Simulation summary

1. InP (P4/mmm): PBE+SOC (remark: doubtful) mean density of states in a window of roughly ±0.2 eV centred on E$_F$ 0.519 states/eV per atom, average electron speed at the Fermi level 10.42 10⁵ m/s